Computed values

DFT-r2SCAN gives an As DB with one Al, one Ga and one In back bond near the Al₂O₃/As-terminated In₀.₅Ga₀.₅As(001) interface (1.0 Å into the In0.5Ga0.5As from interface 2, the lower As-terminated (001) face of In0.5Ga0.5As against Al2O3, total charge +1, reaction: As-H → bare As + H in a nearby bond) (remark: one path at one site in one model; the bonds that change differ from those named; an end point may not be fully relaxed; the products have a lower arrangement; not checked against measurements) an energy of the final state relative to the neutral passivated site alone and a hole at the valence edge of In0.5Ga0.5As of 0.95 eV.